Calculated properties

Within DLPNO-CCSD(T)/CBS//B3LYP-D4 plus ωB97M-V/SMD solvation with no outer waters and a literature proton hydration energy, the reaction [Pt(C2H8N2)(H2O)2]²⁺ ⇌ [Pt(C2H8N2)(OH)(H2O)]⁺ + H⁺ in aqueous solution (ligand, in any protonation state: ethylenediamine) (remark: the same calculation in ωB97M-V/SMD missed its lab check; the method's mean absolute error on like measurements is 4.4 log units) is found to have a pKa at 25 °C of 2.9.

[Ce(C3H3O4)(H2O)7]3+ = [Ce(C3H3O4)(OH)(H2O)6]2+ + H+ (aqueous) (ligand, in any protonation state: malonate) was studied in ωB97M-V/SMD//B3LYP-D4 with 12 explicit outer waters (remark: this method missed its lab check; the method's mean absolute error on like measurements is 1.6 log units), where its pKa at 25 °C equals 1.9 and its standard Gibbs energy of reaction at 25 °C equals 10.6 kJ/mol.